Formula; Symmetry; System; Functional; V/N [Å3/atom]
RuLiF6; P312; (11-20) biaxial strain, ε = +1%; r2SCAN+D3(BJ); 11.7